DFT results

1. hexagonal gallium(III) nitride, Cd–Mn complex (CdGa–MnGa), charge -1, spin 2, about Cs symmetry, nucleus: Ga with 4 N at 1.94 to 1.95 Å, 3.2 Å from the atom with the most spin, mean of 2 alike: r²SCAN on HSE06 geometries quadrupole coupling eQVzz/h of ⁶⁹Ga -4.21 MHz, net spin on the atom (in its Voronoi cell) 0.009 electrons